Simulation summary

## RbBaScWO6(311) surface (F-43m, #216)
r2SCAN results
remark: may be polar
surface energy σ: 1.2 J m-2

## Ti2MnCu2Hg2(001) surface (I4/mmm, #139)
r2SCAN results
surface energy σ: 0.7 J m-2

## FeRuIrGe(112) surface (P4/nmm, #129)
r2SCAN results
surface energy σ: 1.7 J m-2

## Ag15Mg8InGe8Se32 (P2), (10-1) surface
r2SCAN results
remark: may be polar
surface energy σ: 0.4 J m-2

## MoOsB4(10-10) surface (P-6m2, #187)
r2SCAN results
surface energy σ: 2.8 J m-2

## AgGaTe2(211) surface (I-42d, #122)
r²SCAN+rVV10 results
surface energy σ: 0.5 J m-2

## CuInTeS(101) surface (I212121, #24)
r²SCAN+rVV10 results
surface energy σ: 0.5 J m-2

## BeSc2CO2 (P63mc), (10-11) surface
r2SCAN results
remark: may be polar
surface energy σ: 1.6 J m-2

## BaLaPd4GeSi3(001) surface (P4/nmm, #129)
r2SCAN results
surface energy σ: 0.8 J m-2

## Li2Ba2AgAsTe2(11-20) surface (P3m1, #156)
r²SCAN+rVV10 results
surface energy σ: 0.6 J m-2

## SnGe2Si(001) surface (I-42d, #122)
r2SCAN results
remark: may be polar
surface energy σ: 1.0 J m-2

## Li8Sn11RuBr32(10-1) surface (P1, #1)
r2SCAN results
surface energy σ: 0.1 J m-2